Computed values

Within GGA-PBEsol, La2ZnGe [Fm-3m] is found to have a volume of 25.0 Å³/atom. Within MS-B86bl, hexagonal TaNiGe [P6_3mc] is found to have a calculated band gap of 0.00 eV. Within HSE, hexagonal Na3Sr3AsSb2 [P-62m] (at 3 GPa) is found to have a calculated band gap of 1.75 eV. tetragonal ZrPtCoZn [I-4m2] was studied in PET-OMat-S (machine-learned potential), where its shear modulus (Hill average) equals 31.52 GPa, its Young's modulus (Hill average) equals 88.60 GPa, its Poisson's ratio (Hill average) equals 0.405, its longitudinal speed of sound in a polycrystal equals 4.250 km/s, its transverse speed of sound in a polycrystal equals 1.696 km/s and its elastic Debye temperature equals 229.2 K. Within HSE, monoclinic Mg2HfTaN4 [P2/m] (remark: doubtful: it includes the strain energy of another functional's geometry) is found to have a formation energy of -1.31 eV/atom. monoclinic LiHgI3 [C2/m] was studied in r²SCAN (remark: doubtful: it includes the strain energy of another functional's geometry), where its formation energy equals -0.91 eV/atom. Within r²SCAN, trigonal Cd4Hg2STe5 [P3m1] (-2% biaxial strain in the (0001) plane) is found to have a volume of 32.9 Å³/atom. monoclinic CuPt7Ge2 [Cm] was studied in GGA-PBEsol, where its volume equals 15.6 Å³/atom.